Calculated properties

H2O adsorbed on Si-terminated IrSi(011) (axes b < a < c) precovered with 5.1 OH per nm², in-plane cell area 1.57 nm² by optB88-vdW//rev-vdW-DF2 (remark: the same calculation in rev-vdW-DF2 missed its lab check on clean surfaces; it binds differently on the clean surface) → change in adsorption energy from the clean surface (positive if weaker) -0.06 eV
hafnon (HfO4Si), Ti dopant on a Hf site, overall spin moment 1 μB when the defect charge is -1, 2 μB when it is -2 by HSE06 (remark: the carrier changes its orbital on the way; from an extrapolated curve; such barriers missed their lab check, and real ones can be far lower) → classical capture barrier from the configuration-coordinate curves (electron capture at charge -1) 0.02 eV
polar orthorhombic (Pca21) ZrO2 with La on 12.5% of the cation sites and Mo on 6.25% of the cation sites, unstressed, one Zr26La4Mo2O64 special quasi-random structure, single-domain, long axis labelled 1, positive 3 along the polarization relative to the fluorite parent phase by r²SCAN+rVV10 (remark: not checked against measurements; uncertain, as one strain is very soft) → piezoelectric constant d33 -4.9 pm/V, piezoelectric constant d31 -7.0 pm/V, piezoelectric constant d32 -0.8 pm/V, piezoelectric constant d15 -3.0 pm/V, piezoelectric constant d24 11.5 pm/V
parallel-plate capacitor of wurtzite-type Al0.67Sc0.33N(0001) with both W(110) plates grounded, 8 cation planes thick, ordered alloy with zigzag chains of the rarer cation, bcc W strained to fit the film, abrupt single-domain model, with 1/3 N added for each outermost cation at its top interface, polarized toward the top interface, at the interface that the polarization points toward by r²SCAN+rVV10 (remark: not checked against measurements) → areal density of contacts from the film's Al to the electrode's W 10.9 per nm², shortest length of contacts from the film's Al to the electrode's W 2.96 Å, mean length of contacts from the film's Al to the electrode's W 3.16 Å
α-AlF3, (11-20) surface, reaction Al* + F* + Zn(C2H5)2(g) → Al(C2H5)* + ZnF(C2H5)(g) at a top Al atom (originally bonded to 5 F), surface area of 1.39 nm² per cell by r²SCAN+rVV10 (remark: not checked against measurements) → reaction energy of the ligand's uptake 0.57 eV
amorphous indium zinc oxide with an atomic In:Zn ratio of 1:5, O atom (bonded to 1 In and 3 Zn at 1.96 to 2.16 Å), sample 5, generated by quenching, no defect introduced by r2SCAN (remark: such values missed their lab check; a learned potential made the glass) → quadrupole coupling C_Q of ¹⁷O 2.24 MHz, field-gradient asymmetry η 0.47
fluorinated bixbyite Y2O3(111) surface (3.1 bridging F/nm²), Cl atom (bonded to 3 Y of the surface) of reacted MoO2Cl2 (split into ClMoO2 (on O and Y) and Cl (on Y)), 0.52 nm⁻² coverage by PBEsol ΔSCF on r²SCAN+rVV10 geometries (remark: its lab check passed, but had no case like this; other products may be lower) → core-level Cl 2p3/2 binding energy (from the vacuum level of the adsorbate-free surface, calibrated to one measured line) 203.12 eV
Mo (space group Im-3m), Ru-S pair (Ru on Mo's site and S on Mo's site), 108-site supercell, 2.44 Å apart, on lattice sites 2.73 Å apart, sharing 3 host neighbours by r2SCAN → shortest S-Mo distance 2.61 Å, displacement of S off the lattice site 0.20 Å
aqueous cleavage of the Si-O bond of Si(OH)3-OB(OH)2 (a cluster model of borosilicate glass) by HF with HCl, extra explicit H2O: 3, etchant: 1 mol/L, preassociated, mechanism: associative by r²SCAN-D4/SMD//B3LYP-D4 (remark: this method missed its lab check; the change with temperature is unreliable) → log10 of the Eyring rate per bond in s⁻¹ (80 °C, 1 mol/L of preassociated etchant) 4.2
reaction Cu(cyclo[CH2CH2CHCHCH2CHCHCH])* → Cu* + cyclo[CH2CH2CHCHCH2CHCHCH]* on Al/Cu-terminated θ-CuAl2(101) by RPBE//rev-vdW-DF2 (remark: the saddle has no imaginary mode on a rigid slab; the surface itself rearranges) → activation barrier from the adsorbed reactant 0.77 eV
Ga(OH)2(H2O)-AsH2 + H2O2 reaction in water (Ga–As bond oxidation, cluster model of GaAs), 1 further explicit water, etchant at 1 mol/L, a second alternative to the lowest path found, multistep oxidation by LC-ωPBE-D3(BJ)/SMD//B3LYP-D4 (remark: this method missed its lab check; the metal has fewer neighbors than in many solids, so may react far more easily than its film; the metal may hold too few waters; ωB97M-V's barriers on metals are below measured ones) → Gibbs energy barrier at 25 °C (largest rise from the reactants or any minimum reached first) 136.5 kJ/mol
rock-salt CTa, F hopping between interstitial positions, path: the lowest for long-range travel by PBEsol (remark: not checked against measurements) → migration barrier 1.29 eV, migration volume (positive if pressure raises the barrier) 1.2 Å³, slope of the migration barrier with tensile biaxial strain in the (001) plane -42 meV/%, slope of the migration barrier with tensile strain under uniaxial stress along [100] -18 meV/%
hexagonal tungsten carbide WC (space group P-6m2), Ca dopant on a W site by r2SCAN → Bader charge of Ca 1.20 e, magnetic moment of Ca 0.05 μB, relaxation volume 6.6 Å³, shortest Ca-C distance 2.33 Å, shortest Ca-W distance 2.84 Å
[In(C6H18N4)(H2O)2]³⁺ dissolved in water, distorted octahedral, singlet, ligand bound by 4 amine N; ligand, in any protonation state: triethylenetetramine by B3LYP-D4/C-PCM with no outer waters → highest harmonic wavenumber 3803 cm-1
orthorhombic nickel silicide NiSi (space group Pnma), MnP structure with b < a < c, strained uniaxially along the (010) normal, no lateral cell relaxation by r2SCAN (remark: past the first instability in r2SCAN) → volume change (at 15% tensile strain) 15.0 %, volume change (at 18% tensile strain) 18.0 %, volume change (at 21% tensile strain) 21.0 %, volume change (at 24% tensile strain) 24.0 %, volume change (at 27% tensile strain) 27.0 %, volume change (at 30% tensile strain) 30.0 %
a-SiO2 surface at a coverage of 4.1 OH/nm², band of the O-H stretch of OH bonded to Hf (one mode per cell) at the reacting site after the step (O)2Hf(NEtMe)2* + H2O → (O)2Hf(NEtMe)(OH)* + HNEtMe (earlier: Hf(NEtMe)4 binds at O-H and loses NEtMe as HNEtMe, then the grafted group loses NEtMe as HNEtMe to another O-H), in-plane cell area of 1.5 nm² by PBEsol (remark: not checked against measurements; one small patch, and a learned potential made the glass; the product may have lower forms; rough, from few k-points) → infrared intensity (per cell, summed over both in-plane directions) 3.9 km/mol
cubic gallium phosphide GaP (space group F-43m), carbon on the phosphorus sublattice at the Ga-core 30° Shockley partial dislocation, Burgers vector 1/6⟨112⟩, line along ⟨110⟩, glide plane (111), core structure: glide set, with its core atoms paired along the line, one defect per 15.4 Å of line by HSE06 on r²SCAN geometries (remark: not checked against measurements) → most stable charge state (at the core, Fermi level at mid-gap) 1 e, most stable charge state (in the bulk, Fermi level at mid-gap) -1 e
diffusion of the interstitial N in bulk NiSi2 by r2SCAN (remark: this method missed its lab check) → migration barrier 0.41 eV
neutral Si–O bond hydrolysis in Si(OH)2F–OSi(OH)3 (SiO2 cluster model) in water, without additional explicit water molecules, etchant 1 mol L⁻¹, associative route by PBE0-D3(BJ)/SMD//B3LYP-D4 (remark: this method missed its lab check) → Gibbs energy barrier at 25 °C (largest rise from the reactants or any minimum reached first) 125.9 kJ/mol, log10 of the Eyring rate per bond in s⁻¹ (25 °C, in pure water) -9.3
C(110):H diamond, reaction H* → H(g) (desorption of a radical) at a surface C atom, A = 1.07 nm² per surface cell by HSE06-D3(BJ)//r²SCAN+rVV10 (remark: not checked against measurements) → desorption energy 4.27 eV
gaseous GeH3(OMe), name: methoxygermane by G0W0@ωB97X-D3(BJ)//ωB97X-D3(BJ) (remark: not checked against measurements) → binding energy of occupied level 7 (counted from the highest, with levels of like energy grouped) 22.4 eV, binding energy of occupied level 8 (counted from the highest, with levels of like energy grouped) 30.7 eV
w-AlN, O dopant on a N site adjacent to a B dopant on an Al site, charge 0, Cs symmetry, local vibrational mode: the only one, mostly of atoms other than the defect's B and O, in a phonon gap by r2SCAN → share of the mode's kinetic energy (on an N 1.60 Å from the defect's B, the highest in share of 3 such) 0.22, share of the mode's kinetic energy (on an N 1.60 Å from the defect's B, the 2nd highest in share of 3 such) 0.20, share of the mode's kinetic energy (on an N 1.60 Å from the defect's B, the 3rd highest in share of 3 such) 0.13, share of the mode's kinetic energy (on the defect's B) 0.05
(10-10)-oriented LaCl3 surface, reaction La* + Cl* + HNMe2(g) → La(NMe2)* + HCl(g) at a top La atom (originally bonded to 8 Cl), surface area of 1.96 nm² per cell by HSE06-D3(BJ)//r²SCAN+rVV10 (remark: not checked against measurements) → reaction energy of the ligand's uptake 1.51 eV
amorphous In-Ga-Zn oxide (In:Ga:Zn = 2:3:1), O atom (bonded to 1 In and 2 Ga; 2.86 Å from the defect) at interstitial H (charge -1; as a hydroxyl; nearest metals Ga at 2.5 Å, In at 2.6 Å, In at 2.7 Å, In at 3.0 Å and In at 3.2 Å) by r2SCAN (remark: such values missed their lab check; a learned potential made the glass; it may ionize in a larger cell; metals trap two of the electrons, and in HSE06 such forms are almost never as stable as charge +1) → quadrupole coupling C_Q of ¹⁷O 5.32 MHz, field-gradient asymmetry η 0.63